Simulation summary

We ran PBEsol on HSE06 geometries on a nearest-neighbor Y<sub>Ge</sub>–V<sub>O</sub> pair in alpha-quartz germanium dioxide [P3<sub>1</sub>21] (charge 0, spin 1/2, about C1 symmetry, nucleus: Ge with 3 O at 1.77 to 1.82 Å, with the most spin) (remark: this charge is never the stable one) and found that its ⁷³Ge quadrupolar coupling constant is 19.7 MHz and its Voronoi atomic spin population ρ is 0.472 electrons.